Calculated properties

formula & symmetry & system & theory & remark & result \\
\hline
Lu3Au3Bi2Sb2 & I213 & - & r²SCAN+rVV10 & - & elastic shear modulus 41 GPa; Young's modulus of elasticity 107 GPa \\
Cu2MgIn2S5 & Cm & - & phonons at Γ and the response to a field (r²SCAN) & - & zero-frequency dielectric constant ε(0) given to AMSET 10.2; polar phonon effective energy ħω_eff 35 meV \\
tantalum carbide & P63/mmc & - & r²SCAN+rVV10 & - & mean interband contribution to Im ε between 800 and 2500 nm 69.7; spectrally averaged (700–1350 nm) volume-normalised absorption of a small nanosphere in water 3.3 μm² per μm³; spectrally averaged (400–700 nm) volume-normalised absorption of a small nanosphere in water 24.7 μm² per μm³ \\
ScNb4B6P2 & P-6m2 & - & DFT-r2SCAN & - & crystal density 6.13 g/cm³; formation energy with respect to competing phases 34 meV atom⁻¹; cohesive energy Ec 6.60 eV atom⁻¹; N(EF) 0.24 per eV per atom \\
Ti4NbCN4 & P63mc & - & DFT-r2SCAN & - & atomic volume 9.8 Å^3/atom \\
RuAs4 & P-1 & wavelength: 980, thickness: 1000, diameter: 20, bias: 1, gap: HSE06, bands: hse06 & a photodiode's simulation (drift-diffusion, with HSE06's gap and carriers and r²SCAN+rVV10's spectrum) & for evenly absorbed light, since the calculation absorbs none & photodiode 3 dB bandwidth 15.69 GHz; photodiode saturation current density 2824.2 A/cm² \\
RbZnBrCl2 & Pnma & - & DFT-HSE06 & - & calculated bandgap energy 5.10 eV \\
GaVO4 & P2/c & - & DFT-r2SCAN & - & atomic volume 14.8 Å^3/atom \\
CsRbZrTe3 & P21/c & (110) slab & DFT-r2SCAN & - & surface energy σ 0.19 J/m² \\
LiBa2GaP2H2 & P-4m2 & - & DFT-r2SCAN & - & calculated bandgap energy 1.16 eV \\
Cu2TiO4 & Imma & - & r²SCAN+U & - & atomic volume 10.8 Å^3/atom \\
LiMg6B2 & P-6m2 & spin-orbit: if heavy & r²SCAN with the coupling to phonons & - & γ (r2SCAN, with SOC correction if any) 8.51 mJ/(mol K²) \\